DFT results

rev-vdW-DF2 run on monoclinic Al2TeS4 (space group C2/m) finished: bulk modulus = 22 GPa
PBEsol run on U2Mn3Si (space group P63/mmc) (remark: doubtful) finished: density of states within about 0.4 eV of the Fermi level = 1.569 states/eV per atom, spin polarisation near the Fermi level = -2.63 %, largest spin moment on one atom = 1.184 μB